Calculated properties

a-Al$_2$O$_3$, Cr dopant on an Al site (CrAl) | DFT-HSE06 (remark: this method failed its lab check; a learned potential made the glass; the carrier often lies away from the defect) | SD of the (+3/+1) level above E$_V$ over sites 0.24 eV
amorphous Zr2Al2O7, interstitial Ag | DFT-HSE06 (remark: this method failed its lab check; a learned potential made the glass) | SD of the (+3/+2) level above E$_V$ over sites 0.49 eV | SD of the (+3/+1) level above E$_V$ over sites 0.20 eV
a-TiO$_2$, Co dopant on a Ti site (CoTi) | DFT-HSE06 (remark: this method failed its lab check; a learned potential made the glass) | SD of the (-1/-2) level above E$_V$ over sites 0.38 eV
a-Nb$_2$O$_5$, Cu interstitial (Cu$_{i}$) | DFT-HSE06 (remark: this method failed its lab check; a learned potential made the glass; the carrier often lies away from the defect) | SD of the (0/-1) level above E$_V$ over sites 0.23 eV